{"compound": "CsEuMnO3", "space_group": "Cmcm", "method": "HSE06", "calculated band gap [eV]": 1.7}
{"compound": "YRu2RhB", "space_group": "P4/mmm", "method": "r2SCAN", "mean Bader charge (Y) [e]": 1.70, "mean Bader charge (Ru) [e]": -0.42, "mean Bader charge (Rh) [e]": -0.60, "mean Bader charge (B) [e]": -0.26}